We ran DFT (r2SCAN) on the (150) surface plane of orthorhombic Al₂Fe₃Si₄ (Cmcm) (nonmagnetic calculation) and found that its surface energy is 1.98 J/m².

We ran DFT (r2SCAN) on trirutile WCr₂O₆ and found that its largest atomic moment is 2.36 μB, its magnetisation is 0.00 T and its lead of parallel spins over the best other order is -23 meV per magnetic atom. As measured, it has an ordered moment of 2.1 μB (tetragonal, for Cr, neutron diffraction).